Simulation summary

Q: What does r²SCAN with semicore states give for an O atom (bonded to 3 In and 1 Ga at 1.91 to 2.39 Å) in a-InGaZnO (In:Ga:Zn = 2:3:1) (defect-free quenched configuration #5) (remark: such values missed their lab check; a learned potential made the glass; the sign means little, as η is near 1)?
A: The ¹⁷O C_Q is 3.96 MHz.

Q: What does DFT-r2SCAN give for the V_N–B_Al pair in 2H-aluminium nitride (spin magnetic moments of 0 and 1 μB in charge states +1 and 0, respectively)?
A: The mass-weighted atomic displacement between the relaxed +1 and 0 charge states is 1.08 amu^½ Å and the peak atomic displacement for the +1/0 charge-state pair is 0.22 angstrom.

Task: estimate the transition-state theory on RPBE//r²SCAN+rVV10 result for the reaction OH* + N2H4 → NHNH2* + H2O (surface group's replacement) on hydroxylated (0001) surface of hexagonal La₂O₃ with 10.0 OH groups per nm² (A = 1.20 nm² per surface cell) (remark: not checked against measurements; the barrier may be largely the molecule's release from another site; the products lie above the transition state; the saddle may be that of another motion).
Answer: log10(rate/s⁻¹) per free site from the gas at 1 Torr, 100 °C -12.0, log10(rate/s⁻¹) per free site from the gas at 1 Torr, 200 °C -9.3, log10(rate/s⁻¹) per free site from the gas at 1 Torr, 300 °C -7.5 and log10(rate/s⁻¹) per free site from the gas at 1 Torr, 400 °C -6.2

Task: estimate the r²SCAN+rVV10 result for a 6-atom Pd cluster on α-cristobalite SiO₂(101) at 4.9 F nm⁻² (best structure from the search, no reaction with the substrate) (remark: this method missed its lab check).
Answer: per-atom atomization energy of the supported cluster, to free atoms and the bare surface 2.36 eV and fragmentation energy into adsorbed clusters of 3 and 3 atoms 3.91 eV

Task: estimate the DFT-r2SCAN result for Bi on Si's site next to interstitial Si in diamond cubic Si (Fd-3m) (in its lowest form at each charge).
Answer: ε(0/+1) − E_v 0.43 eV, rate of change with pressure of E_T − E_V for the (+1/0) level 9 meV/GPa and pressure coefficient of the depth of the (+1/0) charge transition level below the conduction band edge -26 meV/GPa

Q: What does DFT-r2SCAN give for cleavage fracture on a (111) plane decorated with In_Cu substitutional defects in copper (Cu) (#225) (1 In per primitive in-plane unit cell (planar density 18.09 × 10¹⁴ cm⁻²), electrically neutral cell, fracture plane between layers originally 2.06 Å apart)?
A: The rigid-body separation energy E_sep at a crack opening of 2.2 Å is 0.965 J m-2 and the energy per unit area to pull the two halves far apart without relaxation is 1.190 J m-2.

Task: estimate the DFT-HSE06 result for amorphous In2O3 (in cells of 150 atoms) (remark: a learned potential made the glass).
Answer: CBM projected onto In, as a share of the total 48 % and CBM projected onto O, as a share of the total 52 %

Task: estimate the r²SCAN on HSE06 geometries result for Ge on Al's site next to N on O's site in α-Al2O3 (R-3c) (charge -1, spin 1/2, about C1 symmetry, nucleus: Al with 6 O at 1.84 to 2.00 Å, 3.42 Å from the atom with the most spin) (remark: this charge is never the stable one).
Answer: ²⁷Al nuclear quadrupole coupling constant (NQCC) -4.22 MHz and spin-up minus spin-down electron count in the atom's Voronoi cell 0.004 electrons

Q: What does DFT-HSE06 give for a Si vacancy near the Si₃N₄/Si(001) interface (3.8 Å into the Si from interface 1, Si coordination 4) (remark: one site in one model; the defect moves or rebonds away from this site; its rebonding leaves an atom further out short of a bond; this method missed its lab check)?
A: The isotropic hyperfine coupling constant A_iso of the 29Si nucleus with the most spin density, charge state -1 is -230.4 MHz.

Q: What does LAK on r²SCAN geometries give for an O atom (bonded to 2 Ga and 1 Zn; 3.80 Å from the defect) at interstitial H (charge -1; as a hydroxyl; nearest metals Zn at 2.3 Å, Zn at 2.3 Å, Zn at 2.6 Å, Zn at 2.7 Å and In at 2.8 Å) in amorphous In-Ga-Zn oxide (In:Ga:Zn = 1:3:6) (remark: such values missed their lab check; a learned potential made the glass; metals trap two of the electrons, and in HSE06 such forms are almost never as stable as charge +1)?
A: The ¹⁷O C_Q is 4.93 MHz.

Q: What does DFT-HSE06 give for the Sc_As defect in alpha-diarsenic triselenide (occupying 4e with 3 Se neighbours at an average 2.42 Å) (remark: less sure for a partly filled d or f shell)?
A: The ε(-1/0) − E_v is 1.87 eV and the E_c − ε(-1/0) is 0.17 eV.

Task: estimate the r²SCAN ΔSCF on r²SCAN+rVV10 geometries result for a surface O atom (bonded to 5 Mg, and to Ga of the adsorbate; 0.2 Å above the adsorbate-free surface's top heavy atom) beside intact adsorbed GaEt3 on clean MgO(100) slab (adsorbed at an areal density of 0.71/nm²) (remark: its lab check passed, but had no case like this).
Answer: O 1s BE (vs. E_vac of the adsorbate-free surface, one-point calibration to experiment) 534.35 eV, O 1s binding energy shift relative to the substrate peak 0.48 eV, O 1s core-level shift excluding final-state screening, relative to the same line of the substrate 0.91 eV and final-state contribution to the O 1s core-level shift relative to the substrate peak -0.43 eV

Task: estimate the DFT-r2SCAN result for a Ga atom (bonded to 4 O; 3.26 Å from the defect) at an O vacancy (charge +2; the missing O was bonded to 2 In and 1 Ga; nearest metals In at 2.3 Å, Ga at 2.7 Å, In at 2.8 Å, Ga at 3.1 Å and Ga at 3.3 Å) in a-InGaZnO (In:Ga:Zn = 1:4:1) (remark: such values missed their lab check; a learned potential made the glass).
Answer: gallium-71 quadrupolar coupling C_Q 18.0 MHz and η (EFG) 0.17

Q: What does PBEsol on HSE06 geometries give for the Ta_Hf defect in hafnium zirconate (HfZrO₄) (#7) (polar orthorhombic phase, Hf and Zr in alternate (001) planes, charge -2, spin 1/2, about C1 symmetry, nucleus: Ta with 6 O at 2.06 to 2.36 Å, part of the defect and with the most spin) (remark: transition-metal guests' couplings missed their lab check; this charge is never the stable one; the orbital term is left out, and may be large; the isotropic part lacks core polarization)?
A: The ¹⁸¹Ta anisotropic hyperfine parameter b (A∥ = a + 2b) is 44.2 MHz.

Task: estimate the LAK on r²SCAN geometries result for a Zn atom (bonded to 5 O at 1.95 to 2.18 Å) in amorphous indium-zinc oxide (1:2 In:Zn) (defect-free quenched configuration #4) (remark: such values missed their lab check; a learned potential made the glass).
Answer: ⁶⁷Zn quadrupolar coupling constant C_Q 17.8 MHz

Q: What does rev-vdW-DF2 give for the band of the antisymmetric deformation of SiH3 bonded to O (mixed with the umbrella of SiH3 bonded to O; Si-O stretch of O bonded to Ga and Si; the higher in wavenumber of 2 such; one mode per cell) at the reacting site before the step O-SiH3* + H2O → O-SiH2(OH)* + H2 (earlier: SiH3(NiPr2) binds at O-H and loses NiPr2 as HNiPr2) on InGaZnO₄ (amorphous, surface OH: 6.9 nm⁻²) (in-plane cell area of 1.2 nm²) (remark: such values missed their lab check in r2SCAN+rVV10; one small patch, and a learned potential made the glass)?
A: The wave number (harmonic) is 951 1/cm.